on Ir(100), the step Ir(cyclo-CH$_2$CH$_2$CHCHCH$_2$CHCHCH)(a) → Ir(a) + cyclo-CH$_2$CH$_2$CHCHCH$_2$CHCHCH(a) / harmonic transition-state theory on r2SCAN+rVV10//rev-vdW-DF2 (remark: the same calculation in rev-vdW-DF2 missed its lab check on barriers; DFT didn't follow the whole path) / base-10 logarithm of the forward reaction rate constant in s⁻¹ at 200 °C 1.3 / base-10 logarithm of the forward reaction rate constant in s⁻¹ at 300 °C 3.2 / base-10 logarithm of the forward reaction rate constant in s⁻¹ at 400 °C 4.5 / log10 of the site-normalized backward rate constant in s⁻¹ at unit coverages, 300 °C 1.8
surface reaction SiH$_3$N(CH$_3$)$_2$* → N(CH$_3$)$_2$* + SiH$_3$* over Si-terminated tetragonal WSi$_2$(112) pre-covered by 12.9 O atoms per square nanometre, 1.24 nm² cell / harmonic transition-state theory on RPBE//rev-vdW-DF2 (remark: the surface itself rearranges; may include a further rebuilding of the surface; may be too fast, as any rise to the separated fragments isn't counted) / base-10 logarithm of the forward reaction rate constant in s⁻¹ at 200 °C -6.2 / base-10 logarithm of the forward reaction rate constant in s⁻¹ at 300 °C -2.8 / base-10 logarithm of the forward reaction rate constant in s⁻¹ at 400 °C -0.4 / log10 of the reactive sticking coefficient at 300 °C, neglecting site blocking by the layer -21.6
the reaction Ru(cyclo[CCHCHCHCHCH])(chd)* → Ru(chd)* + cyclo[CCHCHCHCHCH]* on Ru(10-15), chd: 1,3-cyclohexadiene / harmonic transition-state theory on rev-vdW-DF2 (remark: this method missed its lab check on barriers; an adsorbate's ring lies on the surface, and has nearly left its metal) / base-10 logarithm of the forward reaction rate constant in s⁻¹ at 200 °C -2.5 / base-10 logarithm of the forward reaction rate constant in s⁻¹ at 300 °C 0.2 / base-10 logarithm of the forward reaction rate constant in s⁻¹ at 400 °C 2.1
the reaction CH3* → CH2* + H* on Al/Ru-terminated RuAl(110) / harmonic transition-state theory on rev-vdW-DF2 (remark: this method missed its lab check on barriers) / base-10 logarithm of the forward reaction rate constant in s⁻¹ at 200 °C 10.8 / base-10 logarithm of the forward reaction rate constant in s⁻¹ at 300 °C 11.2 / base-10 logarithm of the forward reaction rate constant in s⁻¹ at 400 °C 11.5 / log10 of the site-normalized backward rate constant in s⁻¹ at unit coverages, 300 °C 8.0
reaction Sc(MeCp)3* → Sc(cyclo[C(CH2)CHCHCHCH])(MeCp)2* + H* on Al/Sc-terminated Al3Sc(111) precovered with 6.9 CH3 per nm², 2.03 nm² cell / harmonic transition-state theory on RPBE//rev-vdW-DF2 (remark: the surface itself rearranges; the layer rearranges into a higher form than its reference, and a lower one may exist; may be too fast, as any rise to the separated fragments isn't counted; the reactant is unbound in this method, so this means little) / base-10 logarithm of the forward reaction rate constant in s⁻¹ at 200 °C -13.0 / base-10 logarithm of the forward reaction rate constant in s⁻¹ at 300 °C -8.7 / base-10 logarithm of the forward reaction rate constant in s⁻¹ at 400 °C -5.6
reaction Ti(CH3)2Cp2* → Ti(cyclo[CCHCHCHCH])(CH3)2(Cp)* + H* on Si-terminated C54-TiSi2(111) precovered with 7.7 CH3 per nm², 1.82 nm² cell / harmonic transition-state theory on optB88-vdW//rev-vdW-DF2 (remark: the same calculation in rev-vdW-DF2 missed its lab check on clean surfaces' barriers; the surface itself rearranges; may be too fast, as any rise to the separated fragments isn't counted) / base-10 logarithm of the forward reaction rate constant in s⁻¹ at 200 °C -16.5 / base-10 logarithm of the forward reaction rate constant in s⁻¹ at 300 °C -11.5 / base-10 logarithm of the forward reaction rate constant in s⁻¹ at 400 °C -7.9 / log10 of the reactive sticking coefficient at 300 °C, neglecting site blocking by the layer -22.2
the reaction CF3C(O)CCOH* → CF3C(O)CCO* + H* on Rh(100) / harmonic transition-state theory on optB88-vdW//rev-vdW-DF2 (remark: the same calculation in rev-vdW-DF2 missed its lab check on barriers) / base-10 logarithm of the forward reaction rate constant in s⁻¹ at 200 °C 2.1 / base-10 logarithm of the forward reaction rate constant in s⁻¹ at 300 °C 4.1 / base-10 logarithm of the forward reaction rate constant in s⁻¹ at 400 °C 5.5 / log10 of the site-normalized backward rate constant in s⁻¹ at unit coverages, 300 °C 2.8 / log10 of the reactive sticking coefficient at 300 °C 0.0
dissociation of adsorbed SiH$_3$SiHSiH$_3$ to adsorbed SiH$_3$SiH and SiH$_3$ on Si-terminated HfSi(210) (lattice constants b < c < a) / harmonic transition-state theory on RPBE//rev-vdW-DF2 / base-10 logarithm of the forward reaction rate constant in s⁻¹ at 200 °C 6.4 / base-10 logarithm of the forward reaction rate constant in s⁻¹ at 300 °C 7.5 / base-10 logarithm of the forward reaction rate constant in s⁻¹ at 400 °C 8.2